{"compound": "Ti3NbC2N2", "space_group": "P4/mmm", "system": "spin-orbit: if heavy", "method": "r²SCAN with the coupling to phonons", "Sommerfeld constant from r2SCAN with any spin-orbit coupling correction included [mJ/(mol K²)]": 11.12}
{"compound": "LiFeRhSi3(0001) surface", "space_group": "P-3m1", "method": "r2SCAN", "surface energy γ [J m⁻²]": 0.42}